First-principles data

| formula | system | theory | remark | specific resistance [fΩ m²] | mean electron reflection probability [%] | Landauer conductance per area [×10¹⁵ S/m²] |
|---|---|---|---|---|---|---|
| interface between Al- and Al₂-terminated θ-CuAl₂(110) slabs with 8.2 interfacial N atoms per nm² | bottom-up layer sequence, 0° between close-packed rows | r²SCAN + Landauer transport | this method missed its lab check on sharp joins of pure metals; an idealized interface; a lower structure may exist | 2.66 | 70.4 | 0.2647 |
| C54 TiSi2(001) / one sheet of graphene / C54 TiSi2(001) junction | listed from the bottom up, matched at 1:4:1 surface cells, strained by up to 1.8%, each crystal's close-packed rows turned from the last one's by 29° then 29°, with a the shortest axis and c the longest, taking the sheet's zigzag rows | LAK + Landauer transport | the same calculation in r2SCAN missed its lab check on sharp joins of pure metals; an idealized interface | 8.47 | 81.5 | 0.09632 |